Calculated properties

harmonic transition-state theory on RPBE//rev-vdW-DF2 run on reaction Si(CH3)(N(CH3)2)* → N(CH3)2* + SiCH3* on Mo(110) finished: log₁₀ of the forward rate constant kf (s⁻¹) at 200 °C = 10.7, log₁₀ of the forward rate constant kf (s⁻¹) at 300 °C = 11.1, log₁₀ of the forward rate constant kf (s⁻¹) at 400 °C = 11.4, log10 of the reverse rate constant in s⁻¹ at 300 °C, per site at unit coverages = 5.2
rev-vdW-DF2 run on the transition state for diffusion of H into the Ni/Si-terminated NiSi(111) surface, axes b < a < c, 1.3 H atoms/nm², between its most stable site on the surface and that up to 2.15 Å deep finished: vertical position of H above the clean surface's outermost atoms = -0.99 Å, shortest H–Ni distance = 1.54 Å, shortest H–Si distance = 1.79 Å, Bader charge on H = -0.35 e
r2SCAN run on amorphous In-Ga-Zn oxide (In:Ga:Zn = 1:3:6), In atom (bonded to 5 O; 3.73 Å from the defect) at an O vacancy holding one H (charge -1; as H on metal; the missing O was bonded to 2 Ga and 2 Zn; nearest metals Ga at 1.3 Å, Zn at 1.8 Å, Zn at 2.0 Å, Zn at 3.1 Å and Ga at 3.6 Å) (remark: not checked against measurements; a learned potential made the glass; metals trap two of the electrons, and in HSE06 such forms are almost never as stable as charge +1; includes a lasting rearrangement of the glass; without the cell's charged background, about 0.2 eV higher per unit of positive charge; with the core hole its sign may differ) finished: initial-state In 1s core-level binding energy shift relative to the In average in the defect-free film = 0.15 eV, change in the atom's initial-state In 1s binding energy on introducing the defect = 0.10 eV
rev-vdW-DF2//r²SCAN+rVV10 run on bare W(110) surface, reaction Hf(NMe2)4 → C8H23HfN4* + H* (by C-H scission; Hf(NMe2)4 = tetrakis(dimethylamido)hafnium) at a full inhibitor layer of ethanol (bound by EtOH → C2H5O* + ½ H2; 6.7 per nm²), less one molecule per cell,, simulation cell cross-section 1.48 nm² (remark: not checked against measurements; the reference layer relaxed to a lower form) finished: TS energy relative to separated reactants = 0.90 eV, ΔE‡ shift of the TS level by the inhibitor (inhibited − uninhibited, best site on each) = 3.94 eV, energy change of reaction from isolated reactants to adsorbed products = 0.84 eV